Simulation summary

[transition-state theory on r2SCAN+rVV10] clean Ru(0001), reaction MeSO3H → O3SMe* + H* (by O-H scission; MeSO3H = methanesulfonic acid), supercell area 1.01 nm², p_gas = 10 Pa (remark: this method missed its lab check on sticking probabilities; a lower, reacted state exists): decadic logarithm of the reverse reaction rate constant, k in s⁻¹, at 250 °C = -2.9, log10 of the reaction probability per impingement at T = 250 °C = 0.0
[transition-state theory on optB88-vdW//r2SCAN+rVV10] amorphous Si3N4 with 4.3 NH2 and 4.3 NH per nm², carrying the product of N-H* + CoCp2 → N-Co(C5H5)* + CpH, reaction Co(C5H5)* + H2 → CoH(C5H5)* + H* (with that H on an atom that held the fragment), supercell area 1.16 nm², p_gas = 10 Pa (remark: not checked against measurements; its edge-sharing tetrahedra may be unusually reactive; one patch of a glass that a learned potential made; the precursor's own reaction is doubtful; the reference surface relaxed to a lower form; the slab has a lower form): decadic logarithm of the reverse reaction rate constant, k in s⁻¹, at 250 °C = 4.6
[transition-state theory on optB88-vdW//r2SCAN+rVV10] bare TiN(100) surface, reaction MoO2Cl2 → MoO2Cl* + Cl* at a full inhibitor layer of benzaldehyde (bound by benzaldehyde → benzaldehyde*; 2.2 per nm²), supercell area 1.78 nm², p_gas = 10 Pa (remark: not checked against measurements; from a constrained structure, not a true saddle; its electronic state is in doubt; other bonds change too; the inhibitors move aside, over an unknown barrier; with estimated vibrations): decadic logarithm of the reverse reaction rate constant, k in s⁻¹, at 400 °C = 6.3
[transition-state theory on HSE06-D3(BJ)//r2SCAN+rVV10] amorphous HfO2 with 6.7 OH per 100 Å² of surface, reaction [C5H7O2]* + HfCpCl3 → Cl* + [C5H7O2]Hf(C5H5)Cl2* (HfCpCl3 = trichloro(cyclopentadienyl)hafnium) at a full inhibitor layer of acetylacetone (enol) (bound by Hacac + OH* → C5H7O2* + H2O; 3.3 per nm²), supercell area 1.19 nm², p_gas = 10 Pa (remark: not checked against measurements; from a constrained structure, not a true saddle; in the adsorbed product the ligand only bridges to the surface; one patch of a glass that a learned potential made; the true top may be higher; with estimated vibrations): decadic logarithm of the reverse reaction rate constant, k in s⁻¹, at 250 °C = 2.0
[transition-state theory on rev-vdW-DF2//r2SCAN+rVV10] clean W(110), reaction Hf(MeCp)2Me2 → C14H19Hf* + H* (by C-H scission; Hf(MeCp)2Me2 = dimethylbis(methylcyclopentadienyl)hafnium) at a full inhibitor layer of (dimethylamino)trimethylsilane (bound by SiMe3(NMe2) → SiC5H14N* + ½ H2; 2.0 per nm²), less one molecule per cell,, supercell area 1.48 nm², p_gas = 10 Pa (remark: not checked against measurements; other bonds change too; with estimated vibrations): decadic logarithm of the reverse reaction rate constant, k in s⁻¹, at 250 °C = 6.9, log10 of the reaction probability per impingement at T = 250 °C = 0.0
[transition-state theory on optB88-vdW//r2SCAN+rVV10] clean c-TaN(100), distorted, reaction MoO2Cl2 → MoO2Cl* + Cl* at a full inhibitor layer of bis(dimethylamino)dimethylsilane (bound by SiMe2(NMe2)2 → SiC4H12N* + C2H6N*; 1.3 per nm²), supercell area 1.54 nm², p_gas = 10 Pa (remark: not checked against measurements; from a constrained structure, not a true saddle; its electronic state is in doubt; the ideal slab's distortion is peculiar to this cell; with estimated vibrations): decadic logarithm of the reverse reaction rate constant, k in s⁻¹, at 400 °C = 8.4, log10 of the reaction probability per impingement at T = 400 °C = 0.0
[transition-state theory on r2SCAN+rVV10] clean Cu(111), reaction 2 PC8H18O3* → PC8H18O2* + PC8H17O3* + HO* at a full inhibitor layer of octylphosphonic acid (bound by OctPO3H2 → PC8H18O3* + ½ H2; 5.4 per nm²), 1.48 nm² periodic slab model (remark: this method missed its lab check on layers' densities and losses; a lower path may exist; other bonds change too; the products may lie far above their lowest places; with estimated vibrations): decadic logarithm of the reverse reaction rate constant, k in s⁻¹, at 250 °C = 7.4
[transition-state theory on HSE06-D3(BJ)//r2SCAN+rVV10] native cobalt oxide, modelled as wurtzite CoO(0001) with 5.7 bridging OH/nm², reaction Mo(cht)(CO)3 → C10H7MoO3* + H* (by C-H scission, and then H2O leaves to the gas, taking the surface's OH with it; Mo(cht)(CO)3 = tricarbonyl(cycloheptatriene)molybdenum), supercell area 1.40 nm², p_gas = 10 Pa (remark: r2SCAN+rVV10 missed its lab check on sticking probabilities; a lower path may exist): decadic logarithm of the reverse reaction rate constant, k in s⁻¹, at 250 °C = 7.7, log10 of the reaction probability per impingement at T = 250 °C = -8.0
[transition-state theory on rev-vdW-DF2//r2SCAN+rVV10] disordered RuO2 on Ru(0001) with an OH density of 3.8 nm⁻² (ruthenium native-oxide model), reaction O-H* + Hf(NMe2)4 → O-Hf(NMe2)3* + HNMe2 (Hf(NMe2)4 = tetrakis(dimethylamido)hafnium) at a full inhibitor layer of pyridine (bound by pyridine → pyridine*; 1.9 per nm²), less one molecule per cell,, supercell area 1.57 nm², p_gas = 10 Pa (remark: not checked against measurements; from a constrained structure, not a true saddle; its electronic state is in doubt; one patch of a glass that a learned potential made; with estimated vibrations): decadic logarithm of the reverse reaction rate constant, k in s⁻¹, at 250 °C = 11.1, log10 of the reaction probability per impingement at T = 250 °C = 0.0
[transition-state theory on rev-vdW-DF2//r2SCAN+rVV10] (110) face of molybdenum with a half monolayer of atomic oxygen adsorbed in threefold hollow positions (2×1 periodicity), reaction MoCl5 → MoCl4* + Cl* at a full inhibitor layer of butanethiol (bound by BuSH → C4H9S* + ½ H2; 5.0 per nm²), less one molecule per cell,, supercell area 1.82 nm², p_gas = 10 Pa (remark: not checked against measurements; a product has no bond to the surface, and might desorb; an unconfirmed saddle; each molecule is taken to wait as the bound ion; the reference layer relaxed to a lower form; with estimated vibrations): decadic logarithm of the reverse reaction rate constant, k in s⁻¹, at 400 °C = 11.0
[transition-state theory on optB88-vdW//r2SCAN+rVV10] bare NiAl(110) surface, reaction C4H9S* → C4H9* + S* at a full inhibitor layer of butanethiol (bound by BuSH → C4H9S* + ½ H2; 6.5 per nm²), 0.92 nm² periodic slab model (remark: r2SCAN+rVV10 missed its lab check on layers' densities and losses; the products may lie far above their lowest places; with estimated vibrations): decadic logarithm of the reverse reaction rate constant, k in s⁻¹, at 250 °C = 9.2
[transition-state theory on rev-vdW-DF2//r2SCAN+rVV10] pristine NiSi(010) in the Pnma setting, where b is the smallest lattice parameter, reaction C4H9S* → C4H9* + S* at a full inhibitor layer of butanethiol (bound by BuSH → C4H9S* + H*; 4.4 per nm²), 1.13 nm² periodic slab model (remark: r2SCAN+rVV10 missed its lab check on layers' densities and losses; a lower path may exist; the products may lie far above their lowest places; the slab has a lower form; with estimated vibrations): decadic logarithm of the reverse reaction rate constant, k in s⁻¹, at 250 °C = 8.8
[transition-state theory on HSE06-D3(BJ)//r2SCAN+rVV10] amorphous Ta2O5 with 4.7 OH per 100 Å² of surface, reaction O-H* + Ru(cymene)(chd) → O-Ru(cymene)(chd·H)* (Ru(cymene)(chd) = (1,3-cyclohexadiene)(p-cymene)ruthenium), supercell area 1.27 nm², p_gas = 10 Pa (remark: r2SCAN+rVV10 missed its lab check on sticking probabilities; a lower path may exist; one patch of a glass that a learned potential made; other bonds change too; the slab has a lower form): decadic logarithm of the reverse reaction rate constant, k in s⁻¹, at 250 °C = 9.8
[transition-state theory on ωB97M-V//r2SCAN+rVV10] amorphous SiO2 with 4.1 OH/nm² after O-H* + Ru(cymene)(chd) → O-Ru(cymene)(chd·H)*, reaction Ru(cymene)(chd·H)* + H2 → Ru(chd·H)(H2)* + cymene (with further changes of bonds), supercell area 1.45 nm², p_gas = 10 Pa (remark: not checked against measurements; a lower path may exist; one patch of a glass that a learned potential made; other bonds change too; the precursor's own reaction is doubtful; the saddle covers only part of the step; the slab has a lower form; with estimated vibrations): decadic logarithm of the reverse reaction rate constant, k in s⁻¹, at 250 °C = 8.6
[transition-state theory on optB88-vdW//r2SCAN+rVV10] amorphous Al2O3 with 7.2 OH per 100 Å² of surface, reaction O-H* + Ru(C6H6)(chd) → O-Ru(C6H6)(chd·H)* (Ru(C6H6)(chd) = (benzene)(1,3-cyclohexadiene)ruthenium), supercell area 1.11 nm², p_gas = 10 Pa (remark: r2SCAN+rVV10 missed its lab check on sticking probabilities; a lower path may exist; one patch of a glass that a learned potential made; other bonds change too; the slab has a lower form): decadic logarithm of the reverse reaction rate constant, k in s⁻¹, at 250 °C = 3.0
[transition-state theory on r2SCAN+rVV10] Ge(100)-(2×1), with one H on each dimer atom, reaction Ge-H* + MoOCl4 → Ge-Cl* + MoHOCl3, 1.28 nm² cell, gas at 10 Pa (remark: this method missed its lab check on sticking probabilities): decadic logarithm of the reverse reaction rate constant, k in s⁻¹, at 250 °C = 8.9, log10 of the reaction probability per impingement at T = 250 °C = -4.2
[transition-state theory on r2SCAN+rVV10] clean (001) surface of C54-type TiSi2, reaction Hf(MeCp)2Me2 → Hf(MeCp)2Me* + Me* (Hf(MeCp)2Me2 = dimethylbis(methylcyclopentadienyl)hafnium), supercell area 1.57 nm², p_gas = 10 Pa (remark: this method missed its lab check on sticking probabilities; other bonds change too; the saddle may be that of another motion; the slab has a lower form): decadic logarithm of the reverse reaction rate constant, k in s⁻¹, at 250 °C = 3.9
[transition-state theory on rev-vdW-DF2//r2SCAN+rVV10] amorphous WO3 surface bearing 4.1 OH groups per square nanometer, a model of the native oxide on W metal, reaction O-H* + MoCl5 → O-MoCl4* + HCl at a full inhibitor layer of acetic acid (bound by AcOH + OH* → C2H3O2* + H2O; 3.4 per nm²), supercell area 1.46 nm², p_gas = 10 Pa (remark: not checked against measurements; a product has no bond to the surface, and might desorb; a surface atom is drawn up, over an unknown barrier; an unconfirmed saddle; may be too low, as electrons probably enter the slab's coarsely sampled conduction band; one patch of a glass that a learned potential made; with estimated vibrations): decadic logarithm of the reverse reaction rate constant, k in s⁻¹, at 400 °C = 0.4
[transition-state theory on rev-vdW-DF2//r2SCAN+rVV10] hydroxylated hexagonal La2O3(0001), with 10.0 OH per nm², reaction [C6H6N]* + MoCl5 → Cl* + [C6H6N]MoCl4 at a full inhibitor layer of aniline (bound by aniline + OH* → C6H6N* + H2O; 3.3 per nm²), 1.20 nm² cell, gas at 10 Pa (remark: not checked against measurements; from a constrained structure, not a true saddle; other bonds change too; the constraint may raise the top; the slab has a lower form; the surface has many forms, and lower ones may exist; with estimated vibrations): decadic logarithm of the reverse reaction rate constant, k in s⁻¹, at 400 °C = -4.9
[transition-state theory on r2SCAN+rVV10] amorphous MoO3 with 4.1 OH per nm² (a model of molybdenum's native oxide), reaction Ru(EtCp)2 → C14H17Ru* + H* (by C-H scission; Ru(EtCp)2 = bis(ethylcyclopentadienyl)ruthenium) at a full inhibitor layer of ethanol (bound by EtOH + OH* → C2H5O* + H2O; 3.4 per nm²), less one molecule per cell,, 1.46 nm² cell, gas at 10 Pa (remark: not checked against measurements; from a constrained structure, not a true saddle; its electronic state is in doubt; one patch of a glass that a learned potential made; with estimated vibrations): decadic logarithm of the reverse reaction rate constant, k in s⁻¹, at 250 °C = -0.8
[transition-state theory on optB88-vdW//r2SCAN+rVV10] clean Ta(110), reaction Ru(EtCp)2 → Ru(EtCp)* + EtCp* (Ru(EtCp)2 = bis(ethylcyclopentadienyl)ruthenium), supercell area 1.23 nm², p_gas = 10 Pa (remark: r2SCAN+rVV10 missed its lab check on sticking probabilities; a higher saddle may lie on the way): decadic logarithm of the reverse reaction rate constant, k in s⁻¹, at 250 °C = -1.0, log10 of the reaction probability per impingement at T = 250 °C = 0.0